Compound & Space group & Theory & Remark & ω_max(Γ) [cm^-1] \\
\hline
Li2CsICl2 & #121 & PET-MAD-S 1.6 (machine-learned potential) & without LO-TO splitting & 381 \\